Simulation summary

[HSE06 + one-dimensional multiphonon theory] β-Ga₂O₃ in C2/m, Zr_Ga-Va_Ga associate, on the Ga site with 4 O neighbours at a mean 1.84 Å and the Ga site with 4 O neighbours at a mean 1.84 Å, net spin 2 μB at charge 0 and 1 μB at charge -1 (remark: it has rearranged away from the named sites; one charge is never the lowest (negative U); the carrier changes its orbital on the way; the host also self-traps holes; from an extrapolated curve; other routes probably dominate; such values missed their lab check badly, and real capture can be far faster): σp (direct multiphonon, 300 K, q = -1) = 4e-15 cm², σp (direct multiphonon, 150 K, q = -1) = 4e-15 cm², σp (direct multiphonon, 450 K, q = -1) = 4.6e-15 cm², Cp (300 K, direct multiphonon capture, defect charge q = -1 before capture) = 2.4e-08 cm³/s, Ea(σp) near 300 K, q = -1 before capture = 0.01 eV
[HSE06 ΔSCF] GaN capped with Si₃N₄ on its polar surfaces, N atom (bonded to 4 Ga at 1.91 to 2.00 Å; 2.4 Å from the defect's centre; 3.2 Å into the GaN from the interface at the N face (000-1) of GaN) at interstitial H (charge -1; 4.6 Å into the GaN from the interface at the N face (000-1) of GaN) in a stack (remark: atoms' shifts narrowly missed their lab check; one small model of the interface): N 1s chemical shift relative to the same atom in the absence of the defect = -0.89 eV
[optB88-vdW//rev-vdW-DF2] the reaction TaI5* → TaI4* + I* on Si-terminated TaSi2(10-12) precovered with 6.5 CH3 per nm², 1.53 nm² cell (remark: the same calculation in rev-vdW-DF2 missed its lab check on clean surfaces' barriers; the surface itself rearranges; an adsorbed state may be short-lived): transition-state energy relative to the adsorbed reactant = 0.29 eV
[HSE06 hybrid DFT] 4H-SiC in P6₃mc, Au_Si, 4H polytype, charge -1, spin 1, on the hexagonal site of Si, about Cs symmetry, nucleus: Si with 4 C at 1.81 to 1.90 Å, 3.06 Å from the atom with the most spin, mean of 3 alike (remark: the ground state is unsure; the isotropic part lacks core polarization): ²⁹Si a_iso = -7.22 MHz, anisotropic ²⁹Si hyperfine constant b (A∥ = a + 2b) = -0.66 MHz
[RPBE//rev-vdW-DF2] CH₃OH* → CH₂OH* + H* on Ir(111) precovered with 9.7 O/nm², 1.03 nm² cell (remark: the layer rearranges into a higher form than its reference, and a lower one may exist; the barrier may be too high, as the path starts above the reactants' lowest state; the search may have missed a lower arrangement of the layer; the reactant is unbound in this method, so this means little): transition-state energy relative to the adsorbed reactant = 1.35 eV
[DD-PBE0 on HSE06 geometries] monoclinic HfO2 in P21/c, In on Hf's site next to Nb on Hf's site, charge +1, spin 1/2, about C1 symmetry, nucleus: Hf with 7 O at 2.04 to 2.23 Å, 2.23 Å from the atom with the most spin (remark: the isotropic part lacks core polarization): isotropic hyperfine coupling constant of ¹⁷⁷Hf = -14.2 MHz, ¹⁷⁷Hf anisotropic hyperfine parameter b (A∥ = a + 2b) = -0.68 MHz
[r2SCAN meta-GGA] a-InGaO (In:Ga = 1:5), O atom (bonded to 3 Ga; 3.80 Å from the defect) at an O vacancy (charge 0; the missing O was bonded to 4 Ga; nearest metals Ga at 1.5 Å, Ga at 2.0 Å, Ga at 2.3 Å, Ga at 2.4 Å and Ga at 3.3 Å) (remark: such values missed their lab check; a learned potential made the glass): ¹⁷O quadrupolar coupling constant C_Q = 3.02 MHz, quadrupolar asymmetry = 0.73
[HSE06 hybrid DFT] SiO2 on Si(111), O atom (bonded to 2 Si at 1.62 to 1.64 Å with an angle of 154°; 1.9 Å from the defect's centre; 1.0 Å into the amorphous SiO2 from the interface) at a Si vacancy (charge 0; 0.9 Å into the Si from the interface) in a stack (remark: one small model of the interface): oxygen partial atomic charge (IAO scheme, ground state) = -0.91 e
[r2SCAN+rVV10 on rev-vdW-DF2 geometries] clean aluminum (111) surface, ordered monolayer of the alcohol C8H18O (R-OH → RO* + ½ H2, R = octyl), 4.15 molecules per nm², 2 per cell (remark: not checked against measurements): WF of the uncoated surface = 4.17 eV
[HSE06-D3(BJ)//r2SCAN+rVV10 with a CCSD(T) cluster correction] α-cristobalite SiO2(101) with 4.9 NH2 per nm², etch step (*O)3Si(OH) + H2O(g) + H2O(g) → (*O)2Si(OH)2 + *OH + H2O(g) (H2O breaking the Si-O back bond, with a second H2O as the proton's relay), 1.63 nm² cell (remark: r2SCAN+rVV10 missed its lab check on barriers; a lower path may exist; the surface is metastable, as it has a lower form): forward barrier from the adsorbed state = 1.94 eV, transition-state energy relative to the separated reactants = 0.85 eV, reverse barrier height measured from the adsorbed product state = 0.58 eV
[GGA-PBEsol] diffusion of Pd along the fcc Rh Σ5 (210)[001] symmetric tilt GB (remark: the same calculation in r2SCAN missed its lab check): energy of the segregated solute minus that at its most stable site in bulk Rh = -0.40 eV
[a mean-field microkinetic model on optB88-vdW//rev-vdW-DF2 (worse than guessing on published processes)] thermal ALD of Ni2Si on Ni-terminated δ-Ni2Si(100) (axes b < a < c) from Ni(Me-amd)2, then Si2H6, doses: 10 Pa for 2 s then 100 Pa for 10 s, with 5 s purges, Me-amd: N,N'-dimethylacetamidinate (remark: this model missed its lab check; growth from the precursor alone may be false; the precursor already loosens a ligand as it lands; the model has no sink for the precursor's carbon, so any that stays limits growth; saturation is unsure, as dense layers rebuild the surface; unlimited, CVD-like growth from an endless supply of gas, off the film's composition): net Ni deposition per ALD cycle at 100 °C = 500 atoms/nm², net Si deposition per ALD cycle at 100 °C = 1000 atoms/nm²
[rev-vdW-DF2//r2SCAN+rVV10] diamond(100)-(2×1) surface whose dimer atoms each carry one F, etch step H(g) → H (on its neighbour C), with the surface's C-C parted (the first reaction of H• near the C-C back bond of (*C)2(*CF)CF), 1.01 nm² cell (remark: r2SCAN+rVV10 missed its lab check on barriers; a higher saddle may lie on the way; another bond may react more easily; semilocal DFT tends to lower or remove radicals' barriers): activation energy Ea, referenced to the adsorbed state = 1.39 eV, transition-state energy relative to the separated reactants = 1.35 eV, barrier height for the reverse reaction = 0.80 eV
[DD-r2SCAN] ZrHfO₄ in Pc, F_O-Hᵢ associate, on the O site with 1 Hf + 2 Zr neighbours at a mean 2.11 Å, net spin 1 μB at charge +1 and 0 μB at charge 0, in a metastable form at charge +1 (remark: one charge is never the lowest (negative U); such values missed their lab check): vertical photoluminescence energy for electron capture at charge +1 = 2.00 eV, vertical defect-to-conduction-band transition energy, initial charge 0 = 5.68 eV
[HSE06 (relaxed in HSE06)] interstitial H in amorphous In-Si-Zn oxide (In:Si:Zn = 3:1:2), 145-atom sample no. 3 (remark: a learned potential made the glass; not checked against measurements; the RPA puts such levels lower in energy): thermodynamic transition level (+1/-1) below EC (most favorable site per charge state, only hydride configurations at q = -1) = -0.52 eV, defect level +1/-1 below EC (positive = below the CBM), with each charge state at its minimum-energy site = -0.26 eV
[HSE06 hybrid DFT] diamond cubic Si, Zn_Si-Zn_Si associate, in its lowest form at each charge: lowest principal value of the force dipole tensor at defect charge q = -1, Fermi level at the top of the valence band (positive when it dilates the crystal) = -3.5 eV, intermediate principal value of the elastic dipole tensor (positive = expansive) for charge state -1, Fermi level at the VBM = 4.8 eV, largest principal elastic dipole component, q = -1, Fermi level referenced to and set at the VBM (positive sign for lattice dilation) = 11.6 eV
[RPBE//rev-vdW-DF2] reaction AlH3(N(CH3)3)* → AlH3* + N(CH3)3* on Mo(110) precovered with 2.3 (Cp) per nm², 1.75 nm² cell: apparent activation energy relative to the gas-phase reactant = -1.08 eV
[r2SCAN meta-GGA] amorphous In-Zn oxide (In:Zn = 1:2), O atom (bonded to 2 In and 2 Zn; 3.36 Å from the defect) at an O vacancy holding two H (charge +2; as one H on metal and a hydroxyl; the missing O was bonded to 2 In and 1 Zn; nearest metals Zn at 1.9 Å, In at 2.0 Å, In at 2.0 Å, In at 3.2 Å and Zn at 3.9 Å) (remark: such values missed their lab check; a learned potential made the glass): ¹⁷O quadrupolar coupling constant C_Q = 1.73 MHz, quadrupolar asymmetry = 0.70
[HSE06 on r2SCAN geometries] a-GaZnO (Ga:Zn = 5:1), O atom (bonded to 2 Ga and 1 Zn; 3.76 Å from the defect) at interstitial H (charge +1; as a hydroxyl; nearest metals Ga at 2.4 Å, Ga at 2.4 Å, Ga at 2.8 Å, Zn at 2.9 Å and Ga at 3.0 Å) (remark: such values missed their lab check; a learned potential made the glass): ¹⁷O quadrupolar coupling constant C_Q = 6.36 MHz
[r2SCAN meta-GGA] rutile GeO2 in P42/mnm, Zr on Ge's site next to a vacancy of Ge, in the lowest form on its migration path (remark: a rival form or path lies close; not checked against measurements): lowest principal value of the force dipole tensor at defect charge q = -4, Fermi level at the top of the valence band (positive when it dilates the crystal) = 21.3 eV, intermediate principal value of the elastic dipole tensor (positive = expansive) for charge state -4, Fermi level at the VBM = 33.6 eV, largest principal elastic dipole component, q = -4, Fermi level referenced to and set at the VBM (positive sign for lattice dilation) = 36.6 eV
[ωB97M-V/SMD//B3LYP-D4] the first transition state in the aqueous oxidation of the Si-Si bond of SiH2F-SiH3 (a cluster model of silicon) by H2O2 with NH3, 3 further explicit waters, etchant at 1 mol/L, its parts already together, multistep oxidation; at this point: Si-O forms and 2 H transfers: Wiberg bond index (WBI) for the Si-Si bond to the departing group = 0.95, q_IAO(central Si) = 0.90 e, IAO partial charge of the leaving silicon atom = 0.33 e, Wiberg bond index of the forming Si–O bond = 0.29
[r2SCAN meta-GGA] a-InZnO (In:Zn = 2:1), O atom (bonded to 3 In at 2.04 to 2.09 Å) (the higher in coupling of 2 such), defect-free, quenched sample 3 (remark: such values missed their lab check; a learned potential made the glass): ¹⁷O quadrupolar coupling constant C_Q = 6.24 MHz, quadrupolar asymmetry = 0.33
[rev-vdW-DF2] atomic H on the Si/Ti-terminated C54-TiSi2(131) surface, axes a < b < c, the most weakly bound atom of an adsorbed layer of 9.5 H atoms/nm² (7 per cell), with the others left on the surface, most stable site: vibrational wavenumber of H in the frozen host (lowest of its three modes) = 497 cm⁻¹, H vibrational frequency (second highest of three modes, frozen lattice) = 965 cm⁻¹, ν_max(H) (highest of 3 modes, fixed host) = 1403 cm⁻¹
[harmonic transition-state theory on optB88-vdW//rev-vdW-DF2] reaction TiCl4* + H* → TiCl3* + HCl* on Al-terminated γ-TiAl(110) precovered with 8.8 H per nm², 1.37 nm² cell (remark: the same calculation in rev-vdW-DF2 missed its lab check on clean surfaces' barriers; the barrier may be too high, as the path starts above the reactants' lowest state; the layer rearranges into a higher form than its reference, and a lower one may exist; only an estimate, as no saddle converged; may be too fast, as any rise to the separated fragments isn't counted): log10 of the forward rate constant in s⁻¹ at 200 °C, per site at unit coverages = -13.0, log10 of the forward rate constant in s⁻¹ at 300 °C, per site at unit coverages = -8.3, log10 of the forward rate constant in s⁻¹ at 400 °C, per site at unit coverages = -4.9
[r2SCAN-D4//ωB97X-D3(BJ)] the gas-phase dissociative electron attachment e⁻ + Cu(nacnac)(NCMe) → Cu(NCMe)⁻ (as loosely held pieces) + nacnac, NCMe: acetonitrile, nacnac: N,N'-dimethyl-2,4-pentanediiminato (remark: not checked against measurements): 0 K thermochemical threshold energy = 3.27 eV
[DD-r2SCAN] Si₂N₂O in Cmc2₁, P_Si, net spin 0 μB at charge -1 and 1 μB at charge -2 (remark: it has rearranged away from the named sites; one charge is never the lowest (negative U); one vibration describes it poorly; from an extrapolated curve; such values missed their lab check): Huang–Rhys factor S for relaxation in charge state -2 from the geometry of charge state -1 = 81
[rev-vdW-DF2] β-Si3N4(0001) with 6.0 NH2 and 6.0 NH per nm², band of the torsion of CH3 bonded to N (mixed with the rock of CH3 bonded to N; the higher in wavenumber of 2 such; 2 modes per cell) at the reacting site after the step N-H* + HfCp(NMe2)3 → N-Hf(C5H5)(NMe2)2* + HNMe2, 1.5 nm² cell (remark: not checked against measurements; the product may have lower forms; less sure, as it couples to atoms that were held): infrared intensity per cell for polarization perpendicular to the surface = 10 km/mol
[BEEF-vdW on rescaled rev-vdW-DF2 geometries] one zinc atom incorporated on the silicon sublattice of Ti₅Si₃ at 5.1 Å below the Si/Ti-terminated (0001) face (remark: the same calculation in rev-vdW-DF2 missed its lab check on pure metals): energy to replace one silicon atom with zinc using the elemental solids as reservoirs = 1.87 eV
[RPBE//rev-vdW-DF2] Pt(CH3)3Cp adsorbed on Si-terminated PtSi(011) (axes b < a < c) precovered with 5.7 Cl per nm², 1.58 nm² cell (remark: the same calculation in rev-vdW-DF2 missed its lab check on clean surfaces): formation energy (against Pt(CH3)3Cp(g)) = 0.26 eV
[r2SCAN meta-GGA] Rh₂Si in Pnma, Co2Si-type structure, axes b < a < c, in shear on (010) along [100], other stresses relaxed (remark: not checked against measurements): γ_eng at τ_peak = 14 %
[HSE06 hybrid DFT] InGaZnO4 in P2/m, Re on Ga's site, Ga and Zn ordered in rows, charge +2, spin 1, about Cs symmetry, nucleus: O with 1 Re at 1.86 Å, 1 Ga at 1.99 Å and 1 Zn at 2.11 Å, 1.86 Å from the atom with the most spin, mean of 2 alike: oxygen-17 hyperfine interaction tensor eigenvalue closest to zero = 4.67 MHz, oxygen-17 hyperfine interaction tensor eigenvalue with the middle absolute value = 6.07 MHz, principal component of A(¹⁷O) with the largest absolute value = -22.7 MHz, core-polarization contribution to the ¹⁷O isotropic hyperfine coupling constant = 5.69 MHz
[r2SCAN meta-GGA] amorphous In-Ga oxide (In:Ga = 3:1), 18 Ga atoms, defect-free, quenched sample 7 (remark: not checked against measurements; a learned potential made the glass): initial-state ΔBE(Ga 1s), avg. of the 10 atoms bonded to 4 O vs. avg. of all Ga = -0.11 eV, initial-state ΔBE(Ga 1s), avg. of the 6 atoms bonded to 5 O vs. avg. of all Ga = 0.12 eV